| Crystal | Symmetry | Case | Theory | Remark | Result |
|---|---|---|---|---|---|
| BiSeO | I4/mmm | +2% uniaxial strain along [001], other dimensions held | SCAN+rVV10 | - | E(ε) − E(0) 2.618 meV per atom; uniaxial stress (+ tensile, − compressive) 2.264 GPa |
| cinnabar HgTe | - | shear strain of +2.4% between the [11-20] and [0001] directions | PBEsol | - | E(ε) − E(0) 0.990 meV per atom; τ 0.443 GPa |
| zinc-blende GaSb | - | shear strain of +1.2% between the [001] and [110] directions | N12 | - | E(ε) − E(0) 0.447 meV per atom; τ 0.444 GPa |
| Ruddlesden-Popper Fe₂Sr₃O₆ | - | shear strain of +4.5% between the [001] and [110] directions | rigid-ion Morse (force field) | not the ground state | E(ε) − E(0) 3.780 meV per atom; τ 1.939 GPa |
| Ga3P2As | I-4m2 | -2% biaxial strain in the (001) plane | SCAN | - | E(ε) − E(0) 7.529 meV per atom; mean in-plane stress (negative in compression) -3.037 GPa |
| rutile SnO₂ | P4₂/mnm, #136 | (100) in-plane biaxial strain of +2%, no out-of-plane cell relaxation | TM | - | E(ε) − E(0) 12.36 meV per atom; mean in-plane stress (negative in compression) 8.460 GPa |
| WBa₂O₅ | Pnma, #62 | +1.2% [100] uniaxial strain | CHGNet 0.3.0+D3(BJ) (machine-learned potential) | - | E(ε) − E(0) 0.579 meV per atom; uniaxial stress (+ tensile, − compressive) 0.948 GPa |
| IrLiRb₂Br₆ | P-3m1, #164 | biaxial ε_∥ = +2.4%, (11-20) plane | PET-OMat-S (machine-learned potential) | - | E(ε) − E(0) 2.051 meV per atom; mean in-plane stress (negative in compression) 0.377 GPa |
| Ag₂BaSiSe₄ | I-42m, #121 | (001) in-plane biaxial strain of +1.5%, no out-of-plane cell relaxation | PET-OMAD-S (machine-learned potential) | - | E(ε) − E(0) 4.346 meV per atom; mean in-plane stress (negative in compression) 1.771 GPa |
| GaCdSbTe | R3m, #160 | (0001) in-plane biaxial strain of +2.25%, no out-of-plane cell relaxation | r²SCAN | - | E(ε) − E(0) 10.05 meV per atom; mean in-plane stress (negative in compression) 2.116 GPa |
| HgCd₄SeTe₄ | I-4, #82 | -2.4% [110] uniaxial strain | Stillinger-Weber (force field) | - | E(ε) − E(0) 2.943 meV per atom; uniaxial stress (+ tensile, − compressive) -1.198 GPa |
| Cu₂YLaS₄ | P-3m1, #164 | (11-20) in-plane biaxial strain of +1.5%, no out-of-plane cell relaxation | PBEsol | - | E(ε) − E(0) 5.887 meV per atom; mean in-plane stress (negative in compression) 2.278 GPa |
| gamma-WO₃ | - | -3% [100] uniaxial strain | r2SCAN+rVV10 | - | E(ε) − E(0) 2.789 meV per atom; uniaxial stress (+ tensile, − compressive) -5.862 GPa |
| HfSnSiGeO₇ | P1, #1 | under uniaxial strain of -3.6% in the [001] direction, other dimensions fixed | r²SCAN | - | E(ε) − E(0) 8.375 meV per atom; uniaxial stress (+ tensile, − compressive) -5.732 GPa |
| SC16 GaAs | - | biaxial ε_∥ = +0.75%, (111) plane | r²SCAN | - | E(ε) − E(0) 1.075 meV per atom; mean in-plane stress (negative in compression) 1.094 GPa |
| TiGeO₄ | I-4m2, #119 | biaxial ε_∥ = -2.4%, (110) plane | PBEsol | - | E(ε) − E(0) 10.28 meV per atom; mean in-plane stress (negative in compression) -6.297 GPa |